Computed values

| formula | symmetry | theory | remark | ΔH_mix relative to NaI (Fm-3m) and LiI (Fm-3m) [meV per atom] |
|---|---|---|---|---|
| ordered Na0.25Li0.75I | #221 | LDA (VWN) | doubtful: it includes the strain energy of another functional's geometry | 21.39 |